First-principles data

- orthorhombic ordered FrBr0.8I0.2 (Immm): DFT-PBEsol (remark: without LO-TO splitting) highest phonon wavenumber at q = 0 (without LO–TO splitting) 83 1/cm
- YZr11 (P6/mmm), neutral Zr vacancy (next to 2 Y and 10 Zr), 36-atom cell, Zr-rich: DFT (r2SCAN) energy of formation 2.39 eV
- cubic NbCo4Ag (F-43m), neutral O interstitial defect, supercell size: 24 atoms: DFT-PBEsol mean density of states in a window of roughly ±0.4 eV centred on EF 1.212 states/eV per atom, spin polarization around the Fermi energy -35.83 %, M_tot per cell 8.57 Bohr magnetons, largest single-site spin moment (m_max) 0.905 Bohr magnetons
- tetragonal La2Pt3AgSi4 (P-4m2): hybrid DFT (HSE06) mean density of states in a window of roughly ±0.4 eV centred on EF 0.348 states/eV per atom, Hill shear modulus 69.96 GPa, Hill Young's modulus EH 180.4 GPa, single-crystal elastic constant C11 242.1 GPa, single-crystal elastic constant C12 75.00 GPa, single-crystal elastic constant C13 106.7 GPa
- monoclinic Mg2CdO3 (Cc), (010) facet, 5.0 Å thick film: hybrid DFT (HSE06) calculated smallest valence-to-conduction band gap at the same k-point 3.337 eV
- trigonal SrPt2CuSi2 (P-3m1), Ge at the Si position, 1/8 substitution: hybrid DFT (HSE06) substitution energy E_sub 0.28 eV
- IrCu (C2/m), (100) surface, 10.7 Å film: MS-B86bl (remark: doubtful: it includes the strain energy of another functional's geometry) surface energy 1.93 J m⁻²
- tetragonal Ba2IrAgC (P4/mmm), neutral Ir antisite on the Ag site, supercell size: 30 atoms: TM mean density of states in a window of roughly ±0.4 eV centred on EF 0.402 states/eV per atom
- tetragonal PrCo2B2 (I4/mmm), (101) facet, 13.2 Å thick film: PET-OMat-S (machine-learned potential) surface energy 2.07 J m⁻²
- Hf2Ti3CN4 (I4mm): DFT (LDA) mean density of states in a window of roughly ±0.4 eV centred on EF 0.369 states/eV per atom
- cubic Co7Si (Fm-3m), Ge at the Si position, 1/4 substitution: DFT-PBEsol substitution energy E_sub 0.87 eV
- Hf4ZrS5Se5 (P3m1), P substituting for Se (site 4 of 5), 1 in 15: rVV10 (remark: doubtful) M_tot per cell 0.163 Bohr magnetons, largest single-site spin moment (m_max) 0.031 Bohr magnetons
- rhombohedral Rh3Ga4 (R-3m), Au at the Rh position (14-fold site), 1/12 substitution: OFR2 (remark: doubtful: it includes the strain energy of another functional's geometry) substitution energy E_sub 1.19 eV
- Y6Rh5Ga (Immm), (001) surface, 14.5 Å film: r2SCAN+rVV10 (remark: doubtful) mean density of states in a window of roughly ±0.2 eV centred on EF 0.647 states/eV per atom
- hexagonal ScCoGe (P-62m), (10-10) facet, 11.0 Å thick film: HSE12s work function φ 3.46 eV
- TeSe2, two-dimensional structure: DFT (r2SCAN) E_vac − E_VBM 5.79 eV
- hexagonal SrMgZn (P-6m2): DFT (r2SCAN) (remark: without LO-TO splitting) highest phonon wavenumber at q = 0 (without LO–TO splitting) 214 1/cm
- L10 CoNi (P4/mmm), (110) facet, 10.3 Å thick film: DFT-PBEsol work function φ 4.89 eV
- orthorhombic MoRu6Al5 (Immm), Ir at the Ru position (next to 7 Al and 1 Mo), 1/12 substitution: r2SCAN+SOC mean density of states in a window of roughly ±0.4 eV centred on EF 0.418 states/eV per atom
- monoclinic BaIn4Sb2 (C2/m), neutral missing In atom (6-fold site), supercell size: 28 atoms: DFT (LDA) (remark: doubtful: the average over energy may be far from the value at the Fermi level itself, and can even change the other way) mean density of states in a window of roughly ±0.4 eV centred on EF 0.413 states/eV per atom
- NiIn2GeO6 (R3): AM05 largest single-site spin moment (m_max) 1.541 Bohr magnetons
- orthorhombic KTlSe3 (Cmc21): TASK calculated smallest valence-to-conduction band gap at the same k-point 1.286 eV
- Ti2TaGe (P4/mmm), (110) surface, 9.4 Å film: DFT-PBEsol mean density of states in a window of roughly ±0.2 eV centred on EF 0.954 states/eV per atom
- Ga4AlSb5 (I-4), (100) surface, 4.8 Å film: DFT-PBEsol calculated band gap 0.22 eV [experiment: Al0.2Ga0.8Sb (alloy, F-43m): band gap 0.94 eV (300 K, cast ingot, p-type 8.6e17 to 2.8e18 cm-3, optical)]
- monoclinic CaPS3 (C2/m), two-dimensional structure, layer number N = 1: DFT (LDA) conduction band minimum below the vacuum level 4.57 eV
- tetragonal Nb5Se4 (I4/m), Rh at the Nb position (12-fold site), 1/15 substitution: DFT (r2SCAN) mean density of states in a window of roughly ±0.4 eV centred on EF 0.525 states/eV per atom
- hexagonal Ti4AlC3 (P63/mmc), Ni at the Al position, dopant: Ni, 16.7%: DFT (r2SCAN) lattice constant a 3.066 Å, cell length c 23.52 Å, average bond length at the dopant site (12 nearest neighbors) 2.956 Å, change in cell volume per atom -0.696 %
- rhombohedral Co3Ga3Ge (R-3m), neutral Co antisite on the Ge site, supercell size: 28 atoms: r2SCAN+rVV10 mean density of states in a window of roughly ±0.4 eV centred on EF 0.434 states/eV per atom, spin polarization around the Fermi energy 4.02 %, M_tot per cell 8.57 Bohr magnetons, largest single-site spin moment (m_max) 1.974 Bohr magnetons
- rhombohedral In4N2PAs (R3m): r2SCAN+SOC mean density of states in a window of roughly ±0.4 eV centred on EF 0.086 states/eV per atom
- Zr3Pt4Si4 (C2/m), Bi substituting for Si (next to 6 Pt and 3 Zr), 1 in 12: hybrid DFT (HSE06) mean density of states in a window of roughly ±0.4 eV centred on EF 0.274 states/eV per atom
- B20 PtAl, Cr at the Al position, 1/16 substitution: DFT-PBEsol mean density of states in a window of roughly ±0.4 eV centred on EF 0.278 states/eV per atom, spin polarization around the Fermi energy 35.01 %, M_tot per cell 2.795 Bohr magnetons, largest single-site spin moment (m_max) 2.866 Bohr magnetons
- CsRbCd2Sb2 (P4mm), Na substituting for Cd, 1 in 8: DFT-PBEsol mean density of states in a window of roughly ±0.4 eV centred on EF 0.280 states/eV per atom